the rutile GeO2 (001) surface (4.4 Å film) was studied in rigid-ion Morse (force field), where its surface energy equals 2.82 J/m².